DFT results

- Bi3WO7 in C2, monoclinic: r²SCAN ΔEf -1.58 eV atom⁻¹